Computed values

HSE06 on r²SCAN geometries run on a-In–Ga–Zn–O with cation ratio In:Ga:Zn = 4:1:1, H atom (neighbours In at 1.75 Å (which has 3 O); nearest O at 2.56 and 2.70 Å) at an O vacancy holding one H (charge -1; as H on metal; the missing O was bonded to 3 In and 1 Ga; nearest metals In at 2.2 Å, In at 2.2 Å, Ga at 2.6 Å, In at 2.9 Å and In at 3.0 Å) (remark: such values missed their lab check, which had only other elements; a learned potential made the glass; metals trap two of the electrons, and in HSE06 such forms are almost never as stable as charge +1; includes a lasting rearrangement of the glass) finished: NQCC C_Q for ²H = 0.061 MHz, η (EFG) = 0.15
scalar-relativistic ωB97M-V run on Br–I pair (neutral atoms, isolated), lowest state found, E(AB) − E(A) − E(B) (remark: not checked against measurements) finished: interaction potential at an internuclear distance of 1.3 Å = 70.38 eV, interaction potential at an internuclear distance of 1.4 Å = 47.18 eV, interaction potential at an internuclear distance of 1.5 Å = 31.01 eV, interaction potential at an internuclear distance of 1.6 Å = 19.80 eV, interaction potential at an internuclear distance of 1.8 Å = 6.861 eV, interaction potential at an internuclear distance of 2 Å = 1.038 eV
RPBE//r²SCAN+rVV10 run on Cu(111) + adatom, reaction Cu* + 2 HCl(g) + 2 PMe3(g) → CuCl2(PMe3)2(g) + H2(g) at the added Cu atom (originally bonded to 3 Cu), 1.37 nm² surface cell (remark: not checked against measurements) finished: overall reaction energy per atom removed = -1.62 eV
r²SCAN+rVV10 on rev-vdW-DF2 geometries run on pristine α-Al2O3(0001), ordered monolayer of the carboxylic acid C5H10O2 (R-COOH → RCOO* + H*, R = butyl, H* on a surface anion), 3.41 molecules/nm², 2 per cell (remark: this kind of calculation missed its lab check; such changes were mostly too negative; a surface atom has sunk, which raises the work function, and another form may be as low) finished: work function shift ΔΦ on coating (vacuum-level step, excluding band bending) = 0.61 eV
r²SCAN on HSE06 geometries run on 2H-AlN, point defect P_N, charge +3, spin 1/2, about C1 symmetry, nucleus: Al with 3 N at 1.82 to 1.87 Å and 1 P at 2.22 Å, 2.22 Å from the atom with the most spin (remark: a lower, rearranged state exists; the isotropic part lacks core polarization) finished: a_iso(²⁷Al) = -15.1 MHz, axial part b of the aluminum-27 hyperfine interaction (A∥ = A_iso + 2b) = -0.35 MHz
ωB97X-D3(BJ) run on gaseous ReOF5, name: pentafluorooxorhenium finished: widest angle at rhenium between Re–F and Re–O bonds = 180 degrees
HSE06 on r²SCAN+rVV10 geometries run on 180° domain wall on (100) in polar orthorhombic (Pca21) ZrO2, with the tetragonal pattern reversed and the polar layers in register, strained across the polar axis by -1.5% along a and 0% along b (remark: not checked against measurements) finished: calculated band gap Eg (of a single domain, on the supercell's k-mesh) = 5.55 eV, calculated band gap Eg (with the walls, on the supercell's k-mesh) = 5.31 eV, ΔE_VBM relative to a single domain = 0.13 eV, ΔEc relative to a single domain = -0.10 eV
DFT (PBEsol) run on antipolar o-ZrO2 (Pbca) with Ti substituted at 18.8% of the cation sites, relaxed lattice parameters and positions (zero stress), one Zr26Ti6O64 SQS, no configurational averaging (remark: not checked against measurements) finished: short lattice constant of the pseudocubic cell = 4.958 Å, intermediate pseudocubic lattice parameter = 5.022 Å, length of the longest pseudocubic cell edge = 5.194 Å